Simulation summary

Calculations on S-covered Si(100) at 13.5 S atoms/nm², starting from the clean p(2×2) buckled-dimer surface (1.18 nm² cell) with r2SCAN+rVV10 (remark: a rebuilt layer, which a real surface needn't reach; from a provisional projection) yield a mean S-Si ICOHP (added S bonded to 2 Si) of -6.35 eV and a mean S-Si bond order ICOBI (added S bonded to 2 Si) of 0.91.